vdW-DF-cx run on Ag7InSn2 in #12 finished: density of electronic states g(E) within roughly 0.4 eV on either side of the Fermi level = 0.305 states/eV per atom
DFT-HSE06 run on BaLa2Se3 in #164, sulfur dopant on a selenium site (next to 3 Ba and 3 La), 1 out of 12 finished: density of electronic states g(E) within roughly 0.4 eV on either side of the Fermi level = 0.338 states/eV per atom
DFT-HSE06 run on MgY2Rh4P3 in #21, lutetium dopant on an yttrium site, 1 out of 6 finished: density of electronic states g(E) within roughly 0.4 eV on either side of the Fermi level = 0.290 states/eV per atom
rVV10 run on NbWS4 in P1, neutral Nb vacancy, 36-atom cell finished: density of electronic states g(E) within roughly 0.4 eV on either side of the Fermi level = 0.543 states/eV per atom
DFT-PBEsol run on Co2PtNi3 in #12, neutral missing platinum atom, simulation box of 36 atoms finished: density of electronic states g(E) within roughly 0.4 eV on either side of the Fermi level = 1.245 states/eV per atom, spin polarisation near the Fermi level = -63.35 %, net spin magnetization integrated over the cell = 34.41 μ_B, largest local magnetic moment (spin contribution) = 1.832 μ_B
DFT-HSE06 run on Ba4Se2IBr in P2/m, neutral H interstitial, 32-atom cell finished: density of electronic states g(E) within roughly 0.4 eV on either side of the Fermi level = 0.395 states/eV per atom
HSE12s run on HfAlC2 in #123, tin dopant on an aluminum site, 1 out of 8 finished: density of electronic states g(E) within roughly 0.4 eV on either side of the Fermi level = 0.437 states/eV per atom
HSEsol run on BaSrCa2Cu in P2/m, La substituting for Ba, 1 in 6 finished: density of electronic states g(E) within roughly 0.4 eV on either side of the Fermi level = 0.854 states/eV per atom
DFT-r2SCAN run on D022 VAl3, manganese dopant on an aluminum site (site 1 of 2), 16.7% Mn doping finished: density of electronic states g(E) within roughly 0.4 eV on either side of the Fermi level = 0.507 states/eV per atom, spin polarisation near the Fermi level = -17.88 %, net spin magnetization integrated over the cell = 5.965 μ_B, largest local magnetic moment (spin contribution) = 3.730 μ_B
DFT (LDA) run on L12-ordered Fe3Pt, zinc dopant on a platinum site, 25% Zn doping finished: density of electronic states g(E) within roughly 0.4 eV on either side of the Fermi level = 1.519 states/eV per atom, spin polarisation near the Fermi level = -0.13 %, net spin magnetization integrated over the cell = 27.84 μ_B, largest local magnetic moment (spin contribution) = 2.236 μ_B
r²SCAN+D3(BJ)-ATM run on IrRh in R-3m, neutral Ir vacancy, 32-atom cell finished: density of electronic states g(E) within roughly 0.4 eV on either side of the Fermi level = 1.094 states/eV per atom
SOGGA run on Ni6AgBi in #123 finished: density of electronic states g(E) within roughly 0.4 eV on either side of the Fermi level = 1.352 states/eV per atom, spin polarisation near the Fermi level = -22.26 %, largest local magnetic moment (spin contribution) = 0.213 μ_B
DFT-HSE06 run on Ta2WMoC4 in P3m1, Nb substituting for Ta (site 1 of 2), 1 in 8 finished: density of electronic states g(E) within roughly 0.4 eV on either side of the Fermi level = 0.363 states/eV per atom
DFT-PBEsol run on L12 AuCu3, arsenic dopant on a copper site, 1 out of 24 finished: density of electronic states g(E) within roughly 0.4 eV on either side of the Fermi level = 0.316 states/eV per atom
vdW-DF3-opt1 run on MoPd5Cu2 in #69 finished: density of electronic states g(E) within roughly 0.4 eV on either side of the Fermi level = 0.783 states/eV per atom
r²SCAN+rVV10 run on Hf4NiSi in #124 finished: density of electronic states g(E) within roughly 0.4 eV on either side of the Fermi level = 0.890 states/eV per atom